At the r2SCAN meta-GGA level, the holmium tungsten oxide Ho<sub>6</sub>WO<sub>12</sub> in R-3, no. 148 (temperature: 600 K) shows a phonon frequency at 50% of cumulative κ<sub>lat</sub> (grain size 100 nm) of 58 cm^-1 and a phonon frequency at 90% of cumulative κ<sub>lat</sub> (grain size 100 nm) of 296 cm^-1.
At the r2SCAN meta-GGA level, Na<sub>3</sub>Y(CO<sub>3</sub>)<sub>3</sub> in Ama2, no. 40 shows a formation energy from the elements of -2.15 eV per atom.